DFT results

Task: estimate the r2SCAN+rVV10 result for RbNaLiAs (space group R3m).
Answer: electron density of states mass 0.13 m_e, effective density of conduction states at 300 K 1.2e+18 per cm³, distance to the next conduction band 3.89 eV, hole mass 1.1 m_e, hole density of states mass 3.1 m_e and effective density of valence states at 300 K 1.4e+20 per cm³

Q: What does r2SCAN+rVV10 shifted to the HSE06 gap give for BiGaKH (space group P3m1, trigonal)?
A: The computed onset above band gap is 0.02 eV, the onset of direct absorption at 10 per μm is 1.21 eV, the direct absorption at 589 nm is 13 per μm and the efficiency of an ideal solar cell 0.5 μm thick by direct absorption is 11.9 %.

Task: estimate the r²SCAN result for Ga2Ir2CoMn2V (space group P-4m2, tetragonal).
Answer: interband ε2 (3 eV) 21 and interband ε2 (5 eV) 9.8

Q: What does r2SCAN+rVV10 give for La5RhS4 (space group I4/mmm)?
A: The wavelength (dip in reflectance) is 530 nm and the reflectance (dip in reflectance) is 21 %.

Task: estimate the r²SCAN result for CaCoRhSi2 (space group I-4m2).
Answer: plasma frequency 4.32 eV, rms Fermi velocity 6.11 ×10⁵ m/s, resistivity times mean free path 16.4 ×10⁻¹⁶ Ω m², lowest plasma frequency 3.87 eV, highest plasma frequency 5.12 eV and resistivity times mean free path along best axis 12.9 ×10⁻¹⁶ Ω m²

Q: What does HSE give for TcZn2CaN4 (space group Pmn2_1, orthorhombic)?
A: The sizes of the largest moments within atomic spheres (Tc) is 0.45 μB.

Task: estimate the r²SCAN result for ZnRh4Mn3 (space group Pmmm, orthorhombic) (remark: metallic, and in good metals electrons carry most of the heat).
Answer: bulk over shear modulus 2.18, longitudinal sound speed 5.51 km/s, transverse sound speed 2.94 km/s, mean sound speed 3.28 km/s, Debye temperature 408 K and minimum lattice thermal conductivity 1.1 W/(m K)

Task: estimate the r2SCAN+rVV10 result for SrSeO3 (space group P21/c).
Answer: distance to the next valence band 0.00 eV

Task: estimate the HSE result for LiCaBi (space group P-62m).
Answer: computed band gap 1.19 eV

Q: What does r2SCAN+rVV10 give for Sn3Ge2Te6 (space group R-3m, rhombohedral)?
A: The states at the Fermi level is 0.46 per eV per atom.

Task: estimate the r²SCAN result for Gd2S3-type yttria.
Answer: mean Bader charge (Y) 2.18 e and mean Bader charge (O) -1.45 e

Task: estimate the r²SCAN result for AlAgSrF6 (space group P-31c, trigonal).
Answer: mean Bader charge (Ag) 0.81 e, mean Bader charge (Sr) 1.75 e, mean Bader charge (Al) 2.63 e and mean Bader charge (F) -0.87 e